Calculated properties

r2SCAN+rVV10 gives dicobalt hexacarbonyl tert-butylacetylene adsorbed on hydroxylated hexagonal La2O3(0001), with 10.0 OH per nm² (molecular adsorption, coverage 0.83 nm⁻²) (remark: one of several forms of this termination; the surface is metastable, as it has a lower form; a bond of the surface opens) a shortest adsorbate–surface C–La distance of 3.11 Å, a shortest adsorbate–surface O–La distance of 2.69 Å, a shortest adsorbate–surface C–O distance of 1.32 Å, a closest H···O hydrogen-bonding contact, surface O-H as donor of 2.29 Å, a largest change in Co-C bond length on adsorption of 0.169 Å and a largest change in C-O bond length on adsorption of 0.105 Å.